{"formula": "Pnnm RuAs2(010) on P3221 SiO2(10-10)", "xc": "r²SCAN+rVV10 with HSE06 band edges", "valence-band offset (RuAs2 minus SiO2) [eV]": 3.10, "conduction-band offset (RuAs2 minus SiO2) [eV]": -3.76}